Calculated properties

Crystal & Space group & Case & Theory & Result \\
\hline
Cd2Ge2AsP3 & C2 & In on Ge's site & the study of a defect (r²SCAN, against HSE06's band edges) & energy of formation of the defect with the Fermi energy at the gap centre, in the growth limit that favours it 0.50 eV; E_form (lowest-energy defect site, midgap E_F, growth conditions favouring the defect) 0.50 eV \\
β′-Mg9Si5 & - & Ag in an interstitial position & the study of a defect (r²SCAN, against HSE06's band edges) & energy of formation of the defect with the Fermi energy at the gap centre, in the growth limit that favours it 1.12 eV; interstitial formation energy at mid-gap (elemental reference) 1.00 eV \\
W2CuLaO8 & P-1 & N substitutional on O & the study of a defect (r²SCAN, against HSE06's band edges, with one trapped carrier's self-interaction removed) & energy of formation of the defect with the Fermi energy at the gap centre, in the growth limit that favours it 2.49 eV \\
HfGeO4 & I41/a & Fe on Ge's site & the study of a defect (r²SCAN, against HSE06's band edges) & energy of formation of the defect with the Fermi energy at the gap centre, in the growth limit that favours it 0.08 eV \\
Zr7Sr2O16 & R-3 & Mg in an interstitial position & the study of a defect (r²SCAN, against HSE06's band edges) & energy of formation of the defect with the Fermi energy at the gap centre, in the growth limit that favours it -0.57 eV; interstitial formation energy at mid-gap (elemental reference) -1.07 eV \\
C2S2F4 & Pbca & Ga substitutional on C & the study of a defect (r²SCAN+rVV10, against HSE06's band edges, with one trapped carrier's self-interaction removed) & energy of formation of the defect with the Fermi energy at the gap centre, in the growth limit that favours it 1.20 eV; E_form (lowest-energy defect site, midgap E_F, growth conditions favouring the defect) 1.20 eV \\
TeSe & P1 & interstitial Ga & the study of a defect (r²SCAN+rVV10, against HSE06's band edges) & energy of formation of the defect with the Fermi energy at the gap centre, in the growth limit that favours it 2.37 eV; interstitial formation energy at mid-gap (elemental reference) 0.61 eV \\
C6O2F4 & P21/c & Cr on C's site & the study of a defect (r²SCAN+rVV10, against HSE06's band edges) & energy of formation of the defect with the Fermi energy at the gap centre, in the growth limit that favours it 4.74 eV \\
Ba2ErBiO6 & C2/m & Sn on Bi's site & the study of a defect (r²SCAN, against HSE06's band edges) & energy of formation of the defect with the Fermi energy at the gap centre, in the growth limit that favours it 0.08 eV \\
SnIn2ZnO6 & R3 & Ni substitutional on In & the study of a defect (r²SCAN, against HSE06's band edges) & energy of formation of the defect with the Fermi energy at the gap centre, in the growth limit that favours it 0.96 eV \\
cristobalite-like GeSe2 & I-42d & P in an interstitial position & the study of a defect (r²SCAN+rVV10, against HSE06's band edges) & energy of formation of the defect with the Fermi energy at the gap centre, in the growth limit that favours it 1.78 eV; interstitial formation energy at mid-gap (elemental reference) 1.78 eV \\
Sc2GeSe4 & Fd-3m & P substitutional on Se & the study of a defect (r²SCAN+rVV10, against HSE06's band edges) & energy of formation of the defect with the Fermi energy at the gap centre, in the growth limit that favours it 0.66 eV \\
Ge2As2Se5 & P-3m1 & vanadium substitutional on As & the study of a defect (r²SCAN+rVV10, against HSE06's band edges) & energy of formation of the defect with the Fermi energy at the gap centre, in the growth limit that favours it -0.16 eV; E_form (lowest-energy defect site, midgap E_F, growth conditions favouring the defect) -0.16 eV \\
ZrTiO4 & P21212 & interstitial Co & the study of a defect (r²SCAN, against HSE06's band edges) & energy of formation of the defect with the Fermi energy at the gap centre, in the growth limit that favours it -1.71 eV; interstitial formation energy at mid-gap (elemental reference) -1.71 eV \\
Ta2SnO6 & C2/c & O-on-Ta antisite & the study of a defect (r²SCAN, against HSE06's band edges, with one trapped carrier's self-interaction removed) & energy of formation of the defect with the Fermi energy at the gap centre, in the growth limit that favours it 7.99 eV; E_form (lowest-energy defect site, midgap E_F, growth conditions favouring the defect) 7.99 eV \\
SnO & Pmn21 & Na substitutional on Sn & the study of a defect (r²SCAN+rVV10, against HSE06's band edges) & energy of formation of the defect with the Fermi energy at the gap centre, in the growth limit that favours it 0.89 eV \\